PBEsol ΔSCF on r2SCAN+rVV10 geometries run on hydroxylated rutile SnO2(110), with 4.7 terminal OH and 4.7 bridging OH per nm², In atom (in CH3In; bonded to C, and to 4 O of the surface) of the adsorbed product of the step O-H* + O-InMe2* → (O)2InMe* + CH4 (earlier: InMe3 binds at O-H and loses Me as CH4), coverage 0.78 per nm² (remark: not checked against measurements; the product may have lower forms) finished: core-level In 3d5/2 binding-energy shift (relative to In bonded to 3 C in gaseous InMe3) = -0.36 eV
r2SCAN ΔSCF on r2SCAN+rVV10 geometries run on InAs(110) (clean surface), surface In atom (bonded to 3 As, and to N of the adsorbate; 0.2 Å below the adsorbate-free surface's top heavy atom) beside the adsorbed product of the step NH3 → NH2* + H* (NH3 dissociates at a bond to H), adsorbed at a surface density of 0.64 × 10¹⁴ per cm² (remark: its lab check passed, but had no case like this; the product may have lower forms) finished: core-level In 3d5/2 binding-energy shift (relative to the substrate's own line) = -0.30 eV, initial-state part of the In 3d5/2 shift (relative to the substrate's own line) = -0.62 eV, final-state (screening) part of the In 3d5/2 shift (relative to the substrate's own line) = 0.32 eV
PBEsol ΔSCF on r2SCAN+rVV10 geometries run on bare (111) surface of cubic bixbyite In2O3, surface In atom (bonded to 5 O, and to F of the adsorbate; 0.9 Å below the adsorbate-free surface's top heavy atom) beside reacted WF6 (split into F5W (on In and O) and F (on In)), adsorbed at a surface density of 0.56 × 10¹⁴ per cm² (remark: its lab check passed, but had no case like this; other products may be lower) finished: core-level In 3d5/2 binding-energy shift (relative to the substrate's own line) = -0.07 eV
PBEsol ΔSCF on r2SCAN+rVV10 geometries run on AlN(0001) with 0.75 F per top-layer Al atom, In atom (in C2H6In; bonded to 2 C, and to 2 F of the surface) of reacted InMe3 (split into C2H6In (on Al and F) and CH3 (on Al)), adsorbed at a surface density of 1.00 × 10¹⁴ per cm² (remark: not checked against measurements; the slab has an unscreened polarization field; other products may be lower) finished: core-level In 3d5/2 binding-energy shift (relative to In bonded to 3 C in gaseous InMe3) = 1.28 eV
HSE06 ΔSCF on r2SCAN+rVV10 geometries run on InP(110) (clean surface), surface In atom (bonded to 3 P, and to F of the adsorbate; 0.3 Å below the adsorbate-free surface's top heavy atom) beside the adsorbed product of the step WF6 → WF5* + F*, adsorbed at a surface density of 0.68 × 10¹⁴ per cm² (remark: its lab check passed, but had no case like this; the product may have lower forms) finished: core-level In 3d5/2 binding-energy shift (relative to the substrate's own line) = -0.02 eV